First-principles data

Yb4Ge3Si (Pmm2) by r2SCAN → resistivity–mean free path product along the worst axis 26.9 ×10⁻¹⁶ Ω m²
Al3 Cu1 Pd4 (P4/mmm) by r2SCAN → resistivity–mean free path product along the worst axis 11.5 ×10⁻¹⁶ Ω m²
Co3 Ir1 P4 Y2 (P4̄m2) by r2SCAN → resistivity–mean free path product along the worst axis 31.8 ×10⁻¹⁶ Ω m²
Ga1 Ge6 La2 (C2/m) by r2SCAN → resistivity–mean free path product along the worst axis 65.6 ×10⁻¹⁶ Ω m²